formula & theory & remark & reaction barrier measured from the adsorbed reactant [eV] \\
\hline
CCHCHCHCHC* → 2 CHCHC* on Ru(10-15) & rev-vdW-DF2 & this method missed its lab check & 0.71 \\